First-principles data

crystal  system  theory  remark  Cu 2p3/2 core-level binding energy relative to EF (calibrated against one experimental peak) [eV]  Cu 2p3/2 chemical shift referenced to the substrate's own Cu 2p3/2 line [eV]
clean Cu(100)  surface Cu atom (bonded to 8 Cu, and to Si of the adsorbate; level with the adsorbate-free surface's top heavy atom) beside reacted SiH3(NiPr2) (split into C6H16NSi (on Cu) and H (on Cu)), θ = 0.99 nm⁻²  PBEsol ΔSCF on r2SCAN+rVV10 geometries  its lab check passed, but had no case like this; other products may be lower  932.82  0.01